DFT results

tantalum hemicarbide (space group No. 164), interstitial N atom (N_i), under 1 bar of N2, if no compound forms | PBEsol on rescaled r2SCAN geometries (remark: not checked against measurements; beyond the dilute limit, so only a formal value) | log10 of the solubility in N atoms per host atom (100 °C): 17.1 | log10 of the solubility in N atoms per host atom (400 °C): 7.2 | log10 of the solubility in N atoms per host atom (800 °C): 2.7
titanium disilicide (space group No. 63), interstitial N atom (N_i), under 1 bar of N2, if no compound forms | r2SCAN+rVV10 on rescaled r2SCAN geometries (remark: not checked against measurements) | log10 of the solubility in N atoms per host atom (100 °C): -19.0 | log10 of the solubility in N atoms per host atom (400 °C): -12.8 | log10 of the solubility in N atoms per host atom (800 °C): -9.9
tungsten carbide (space group No. 187), interstitial N atom (N_i), N takes a site of C and pushes that atom out, under 1 bar each of NH3 and H2, if no compound forms | r2SCAN+rVV10 on rescaled r2SCAN geometries (remark: not checked against measurements) | log10 of the solubility in N atoms per host atom (100 °C): -60.3 | log10 of the solubility in N atoms per host atom (400 °C): -33.1 | log10 of the solubility in N atoms per host atom (800 °C): -20.3